DFT results

At the HISS level, a neutral Tl vacancy in Fr2NaTlF6 [Fm-3m] (40-atom cell) (remark: doubtful: the cell's symmetry or starting geometry may have kept it from a lower structure) shows a calculated HOMO-LUMO gap of 0.068 eV and a highest spin magnetic moment among all atomic sites of 0.361 μB. At the PBEsol level, Al substituting for Sn in Pb4SnSe5 [R-3m] (1 in 4) shows a calculated HOMO-LUMO gap of 0.000 eV. At the r2SCAN level, neutral lead on the selenium site (next to 3 Ba, 2 Pb and 1 Sr) in Ba₂SrPbSe₄ [No. 10] (32-atom cell) shows a calculated HOMO-LUMO gap of 0.316 eV. At the PBEsol level, a neutral Te vacancy (site 3 of 3) in Sn4SeTe3 [P2/c] (32-atom cell) shows a calculated HOMO-LUMO gap of 0.000 eV. At the LAK level, a palladium dopant on a tellurium site (3-fold site) in GeAs₂Te₄ [No. 166] (1 in 16) shows a calculated HOMO-LUMO gap of 0.000 eV. According to HSE06, a neutral cesium monovacancy in ordered Cs₀.₅Rb₀.₅LaO₂ [No. 187] (32-atom cell) has a calculated HOMO-LUMO gap of 0.000 eV, a net μ_spin per cell of 1 μB and a highest spin magnetic moment among all atomic sites of 0.088 μB. According to r2SCAN+D3(BJ)-ATM, a chlorine dopant on a selenium site in MoSSe [No. 58] (1 in 8) has a calculated HOMO-LUMO gap of 0.000 eV. At the HSE06+D3(BJ) level, a neutral fluorine monovacancy (next to 1 Ge and 1 V) in Ge₂VF₈ [No. 12] (33-atom cell) (remark: doubtful: the k-mesh, or the interpolation on it, may be too coarse) shows a calculated HOMO-LUMO gap of 0.095 eV.